First-principles data

Pt$_{3}$B [P6$_{3}$22, #182], $\mathrm{Se_{B}}$, substitution level 1/6 | r2SCAN | unit-cell parameter a 5.392 angstrom | lattice constant c 4.579 angstrom | mean dopant–neighbour distance over the 6 closest atoms 2.483 angstrom | ΔV$_{atom}$/V$_{atom}$ 5.241 %
NiAlNO [P4/nmm, #129] | PBEsol | unit-cell parameter a 3.545 angstrom | lattice constant c 6.634 angstrom | ρ 4.608 g/cc | mean nearest-neighbor separation 1.871 angstrom | shortest interatomic distance 1.816 angstrom
Fe11Co [P-6m2], Al substituting for Fe (site 6 of 6), 9.09% Al | r2SCAN | unit-cell parameter a 2.563 angstrom | lattice constant c 25.76 angstrom | ΔV$_{atom}$/V$_{atom}$ 23.79 %
SrAg$_{5}$Se$_{4}$ [Immm, #71] | r2SCAN | unit-cell parameter a 4.242 angstrom | b 7.865 angstrom | lattice constant c 14.48 angstrom | ρ 6.481 g/cc | mean nearest-neighbor separation 2.710 angstrom | shortest interatomic distance 2.653 angstrom
CaCu$_{11}$Si [P$\bar{1}$, #2] | r2SCAN | unit-cell parameter a 4.745 angstrom | b 6.367 angstrom | lattice constant c 6.404 angstrom
Ir$_{4}$Rh [C2/m, #12] | r2SCAN | unit-cell parameter a 8.575 angstrom | b 3.833 angstrom | lattice constant c 6.063 angstrom
Ge$_{5}$Si$_{11}$ [P3m1, #156], $\mathrm{C_{Ge}}$ (site 3 of 5), substitution level 1/20 | r2SCAN | unit-cell parameter a 3.856 angstrom | lattice constant c 25.47 angstrom | mean dopant–neighbour distance over the 4 closest atoms 2.089 angstrom | ΔV$_{atom}$/V$_{atom}$ -1.810 %
D024 TiPd3 [P63/mmc], Mn substituting for Ti (site 2 of 2), 1 in 12 | r2SCAN | unit-cell parameter a 5.515 angstrom | lattice constant c 8.967 angstrom | mean dopant–neighbour distance over the 12 closest atoms 2.783 angstrom | ΔV$_{atom}$/V$_{atom}$ 0.052 %
Pt$_{5}$Au [P4/mmm, #123], $\mathrm{Ni_{Pt}}$ (site 3 of 3), dopant: Ni, 10% | r2SCAN | unit-cell parameter a 2.777 angstrom | lattice constant c 11.92 angstrom | mean dopant–neighbour distance over the 12 closest atoms 2.724 angstrom | ΔV$_{atom}$/V$_{atom}$ -2.049 %
TiAu$_{2}$Al [P4/mmm, #123] | r2SCAN | unit-cell parameter a 3.072 angstrom | lattice constant c 6.980 angstrom | ρ 11.82 g/cc | mean nearest-neighbor separation 2.750 angstrom | shortest interatomic distance 2.712 angstrom
Tl$_{2}$Po [P3, #143] | r2SCAN+rVV10 | unit-cell parameter a 8.485 angstrom | lattice constant c 5.090 angstrom
Ti2Pt2Se5Te3 [P3m1], Bi substituting for Te (site 2 of 3), 1 in 9 | rVV10 | unit-cell parameter a 3.846 angstrom | lattice constant c 22.90 angstrom | mean dopant–neighbour distance over the 3 closest atoms 2.776 angstrom | ΔV$_{atom}$/V$_{atom}$ 0.099 %
zircon lutetium orthovanadate, $\mathrm{Br_{O}}$, substitution level 1/24 | HSE06 | unit-cell parameter a 7.104 angstrom | lattice constant c 6.307 angstrom | average nearest-neighbor distance at the doped site 2.346 angstrom | ΔV$_{atom}$/V$_{atom}$ 3.528 %
Sn5Ge3Si4 [Pm], P substituting for Sn (site 5 of 5), 1 in 10 | r2SCAN | unit-cell parameter a 7.325 angstrom | b 4.169 angstrom | lattice constant c 10.18 angstrom | mean dopant–neighbour distance over the 4 closest atoms 2.524 angstrom | ΔV$_{atom}$/V$_{atom}$ -2.151 %
HfZr$_{3}$Se$_{6}$Te$_{2}$ [P3m1, #156] | r2SCAN+D3(BJ) | unit-cell parameter a 3.824 angstrom | lattice constant c 25.38 angstrom
Cu$_{2}$MnSiSe$_{4}$ [I$\bar{4}$2m, #121] | r2SCAN | unit-cell parameter a 5.640 angstrom | lattice constant c 10.89 angstrom